Simulation summary

cubic PrPt2(111) grown on triclinic Mg2V2O7(001)
functional: r²SCAN+rVV10
smallest cross-interface atomic separation: 2.29 Å
interface dipole (ID): -0.82 eV